DFT results

Compound  Space group  Functional  Result
Sr6Te3Se2S  C2/m  r2SCAN+rVV10  rms vibrational amplitude of Se in the a direction at 298 K 0.099 Å; square root of the b-axis mean-square displacement of Se at 298 K 0.098 Å; rms thermal displacement of Se atoms parallel to c at 298 K 0.099 Å; rms vibrational amplitude of S in the a direction at 298 K 0.101 Å; square root of the b-axis mean-square displacement of S at 298 K 0.103 Å; rms thermal displacement of S atoms parallel to c at 298 K 0.104 Å
Cs3Ba2USe6  C2/m  r2SCAN+rVV10  rms vibrational amplitude of U in the a direction at 298 K 0.091 Å; square root of the b-axis mean-square displacement of U at 298 K 0.090 Å; rms thermal displacement of U atoms parallel to c at 298 K 0.099 Å; rms vibrational amplitude of Se in the a direction at 298 K 0.117 Å; square root of the b-axis mean-square displacement of Se at 298 K 0.117 Å; rms thermal displacement of Se atoms parallel to c at 298 K 0.119 Å
Sr2BiFeO6  P21/c  r2SCAN+U  rms vibrational amplitude of Fe in the a direction at 298 K 0.065 Å; square root of the b-axis mean-square displacement of Fe at 298 K 0.065 Å; rms thermal displacement of Fe atoms parallel to c at 298 K 0.064 Å; rms vibrational amplitude of O in the a direction at 298 K 0.089 Å; square root of the b-axis mean-square displacement of O at 298 K 0.095 Å; rms thermal displacement of O atoms parallel to c at 298 K 0.091 Å
DyCo(CN)6 (dysprosium hexacyanocobaltate)  P63/mmc  r²SCAN  rms thermal displacement of Dy atoms parallel to c at 298 K 0.084 Å; u_rms of Dy perpendicular to c at 298 K 0.086 Å; rms thermal displacement of Co atoms parallel to c at 298 K 0.081 Å; u_rms of Co perpendicular to c at 298 K 0.090 Å; rms thermal displacement of C atoms parallel to c at 298 K 0.112 Å; u_rms of C perpendicular to c at 298 K 0.127 Å